Calculated properties

CH2NH2/CoAl(110) with mixed Al/Co termination | r2SCAN+rVV10//rev-vdW-DF2 (remark: the same calculation in rev-vdW-DF2 missed its lab check; the slab's lower magnetic state isn't used) | formation energy (gas-phase references: CH4, NH3, H2): 0.44 eV
reaction [Cu(H2O)4]⁺ + C2H7NO ⇌ [Cu(C2H7NO)(H2O)2]⁺ + 2 H2O in water, ligand, in any protonation state: ethanolamine | PBE0-D3(BJ)/SMD//B3LYP-D4 with no outer waters (remark: the same calculation in ωB97M-V/SMD missed its lab check; the method's mean absolute error on like measurements is 8.8 log units) | log stability constant (log₁₀ K) at 25 °C: 7.7
Cu2O(100) with a bridging OH density of 5.6 nm⁻², as a model of the native oxide on Cu, reaction RuCpEt(CO)2 → Ru(C5H5)Et(CO)* + CO (RuCpEt(CO)2 = dicarbonyl(cyclopentadienyl)(ethyl)ruthenium), 1.43 nm² cell | r2SCAN+rVV10 | dTS(Ru–O) of the bond formed in the reaction: 2.64 Å | Ru–C separation at the saddle point for the bond that breaks: 2.48 Å | lower bound on the imaginary frequency of the transition state: 132 cm-1
hydroxylated m-ZrO2(-111) with 4.5 bridging OH/nm², reaction Ru(dmbd)(CO)3 → RuC9H10O3* (in which its C bonds to the surface's O; Ru(dmbd)(CO)3 = tricarbonyl(2,3-dimethylbutadiene)ruthenium), 1.33 nm² cell, gas at 10 Pa | transition-state theory on ωB97M-V//r2SCAN+rVV10 (remark: r2SCAN+rVV10 missed its lab check on sticking probabilities; with estimated vibrations) | Arrhenius parameter Ea for the rate constant from the adsorbed state at 250 °C: 1.09 eV | log k (base 10, k in s⁻¹) for the surface reaction from the adsorbed state at 250 °C: 0.3 | log10 of the rate constant of the reverse reaction in s⁻¹ at 250 °C: 5.0 | log10 of the one-way (forward) rate per site in s⁻¹ at 250 °C, with no reverse reaction: -4.7
non-crystalline InGaZnO4 formed by cooling at 3 kelvin per picosecond, 96 O atoms, defect-free, quenched sample 2 | r2SCAN (remark: such values missed their lab check; a learned potential made the glass) | mean absolute C_Q(¹⁷O) (all sites): 3.84 MHz | average absolute ¹⁷O NQCC (C_Q) across the 54 sites bonded to 3 metal cations: 4.75 MHz | average absolute ¹⁷O NQCC (C_Q) across the 42 sites bonded to 4 metal cations: 2.68 MHz
solution-phase reaction HF + Si(OSiH3)4 → SiF(OSiH3)3 + SiH3(OH) (solvent: water), undissociated molecules at 1 mol/L in pure water, no explicit solvent | LC-ωPBE-D3(BJ)/SMD//B3LYP-D4 (remark: checked against only a few measurements; the continuum hydrates HF too weakly) | free-energy change ΔG from reactants to products at 25 °C: -19.9 kJ mol⁻¹
CuAl (C2/m), single Cu self-diffusion hop by the vacancy mechanism, 2.62 Å jump with fractional vector 0.13, -0.5, -0.01, from the 4i Cu site whose nearest neighbor is Al at 2.38 Å to the 4i Cu site whose nearest neighbor is Al at 2.49 Å, cell with β = 125° | RPBE + a wind-force scattering model (remark: the same calculation in r2SCAN missed its lab check) | K (= Z*w·ρ, j ∥ jump direction, negative along the electron flow): -78 micro-ohm cm
bare β-Si3N4(0001), Cl atom (bonded to Zr) of intact adsorbed ZrCl4, coverage 0.67 per nm² | r2SCAN ΔSCF on r2SCAN+rVV10 geometries (remark: its lab check passed, but had no case like this; the surface is metastable, as it has a lower form) | Cl 2p3/2 binding energy (referenced to the vacuum level of the adsorbate-free surface, calibrated to one measured line): 203.75 eV